PBEsol ΔSCF on r2SCAN+rVV10 geometries gives an I atom (bonded to Hf; one of 2 alike) of intact adsorbed HfI4 on bare Si(100), with buckled dimers (p(2×2)) (coverage 0.85 per nm²) (remark: not checked against measurements) an I 3d5/2 core-electron binding energy shift (ΔCEBE) relative to I bound to Hf in an isolated HfI4 molecule of -2.25 eV.